Zn3Se2S (Cc) was studied in r²SCAN+rVV10, where its volume equals 21.4 A^3/atom.

The (10-17) surface of UHf4C5 (R-3m) was studied in r²SCAN+rVV10, where its WF equals 3.54 eV.

A neutral Al vacancy in Y2CoAl8 (P4/mmm) was studied in r²SCAN with the RPA's correction, where its RPA-corrected aluminum vacancy formation energy equals 1.48 eV.

TiV3 (Immm) was studied in r2SCAN, where its largest atomic magnetic moment equals 1.67 μB, its magnetisation μ_0M equals 0.00 T and its spin polarization ratio at the Fermi energy (absolute value) equals 0.00 %.

Within r²SCAN with independent particles and G0W0's gap, at long wavelengths, Ba2HfS4 (I4/mmm) (gap: G0W0, wavelength: 589, thickness: 500) is found to have a n(0) (IPA) of 2.38 and a long-wavelength birefringence in the independent-particle approximation of 0.025.

The point defect Pt(Ag) in Ag3SbS4 (Pmn21) was studied in the study of a defect (r²SCAN, along one configuration coordinate), where its full width at half height of the defect luminescence band at room temperature equals 0.22 eV and its Huang–Rhys parameter S of the defect center equals 6.7.

YCu4Zn2 (I4/mmm) was studied in PBEsol, where its volume equals 14.2 A^3/atom.

Sc2MgO (P63/mmc) was studied in r²SCAN+rVV10, where its shear modulus G equals 45 GPa and its modulus of elasticity in tension equals 115 GPa.

Within r2SCAN, Rh2VSn (I4/mmm) is found to have a crystallographic density D_x of 10.21 g/cm^3, a decomposition energy ΔE_d (compound minus competing phases) of -25 meV/atom, a cohesive energy of 5.16 eV per atom and a DOS(E_F) of 0.36 per eV per atom.

Within HSE06, Ca5Al2Sb6 (Pbam) is found to have a calculated E_gap of 0.63 eV. Measurements on it find an optical gap of 0.65 eV (Ca5Ga2As6 type, optical absorption).

Within r²SCAN+rVV10, the (011) surface of La3HgO (Imma) is found to have a WF of 3.18 eV.

Within the study of adsorption in HSE06+D4 (starting from r²SCAN's structures), the (110) surface of chalcopyrite ZnSnP2 (I-42d) is found to have a HSE06-D4 adsorption energy of CO of -0.70 eV.